First-principles data

Neutral Au(Rh) (site 1 of 2) in La5Rh2Au (Fmmm, no. 69) (32-atom cell, from the pure elements) was studied in r²SCAN+D3(BJ), where its E_f equals 0.07 eV. Ti2NbMo3N6 (R3, no. 146) was studied in HSE, where its density of states within about 0.4 eV of the Fermi energy equals 0.273 states/eV per atom. Ba2CaMg3 (P4/mmm, no. 123) was studied in MACE-MPA-0 (machine-learned potential), where its Hill shear modulus equals 12.40 GPa, its polycrystalline Young's modulus (Hill) equals 30.16 GPa, its elastic tensor component C11 equals 27.99 GPa, its elastic tensor component C12 equals 14.79 GPa, its elastic tensor component C13 equals 12.28 GPa and its elastic tensor component C33 equals 25.17 GPa. Within HISS+SOC, a (010) slab of Ge5S2Se2Te (Cm, no. 8) (7.8 Å film) (remark: doubtful: it includes the strain energy of another functional's geometry) is found to have an E_surf of 0.06 J m⁻². A neutral Pd-on-Cr antisite in CrPtPdNi (F222) (32-atom cell) was studied in r²SCAN (remark: doubtful), where its density of states within about 0.4 eV of the Fermi energy equals 0.961 states/eV per atom, its spin polarization near the Fermi level equals 5.58 %, its total magnetization of the cell equals 3.724 Bohr magnetons and its maximum site-projected spin moment equals 3.154 Bohr magnetons. Si(P) (site 1 of 4) in Ga5AlP4As2 (Pm, no. 6) (1 in 8) was studied in WC (remark: doubtful: it includes the strain energy of another functional's geometry), where its substitution energy E_sub equals 1.69 eV. A (101) slab of CuHfP2 (P4/nmm, no. 129) (9.9 Å film) was studied in WC, where its density of states within about 0.2 eV of the Fermi energy equals 0.441 states/eV per atom. Rb4SSe (P4/mmm, no. 123) was studied in GGA-PBEsol (remark: doubtful), where its directionally averaged hole effective mass (harmonic mean) equals 2.580 m₀. Neutral Co(La) in MgLa2YCo (P4/mmm, no. 123) (30-atom cell, from the pure elements) was studied in GGA-PBEsol, where its E_f equals 1.97 eV. BaCaRu3O10 (Cm, no. 8) was studied in r²SCAN (remark: doubtful), where its average distance from Ba to its 9 nearest neighbors equals 2.804 angstrom and its average distance from Ca to its 9 nearest neighbors equals 2.717 angstrom. Within PBEsol+DMFT, neutral V(Pd) (next to 3 Co and 9 Pd) in Co2Pd3 (R-3m, no. 166) (35-atom cell) is found to have a largest long-lived d-shell local moment in the paramagnetic state of 1.572 Bohr magnetons and an instantaneous d-shell moment (maximum over sites) of 1.903 Bohr magnetons. Cd2Ge2PAs3 (C2) was studied in rSCAN, where its directionally averaged hole effective mass (harmonic mean) equals 0.066 m₀.